First-principles data

r²SCAN+rVV10 gives polar orthorhombic (Pca21) Hf0.5Zr0.5O2 with Ti on 6.25% of the cation sites ((001) film at -2% biaxial strain, one quasi-random Hf15Zr15Ti2O64 cell) an effective coordination number of Ti of 6.3, an average bond length of Ti of 2.020 Å, an effective coordination number of Hf of 6.8, an average bond length of Hf of 2.115 Å, an effective coordination number of Zr of 6.8 and an average bond length of Zr of 2.127 Å.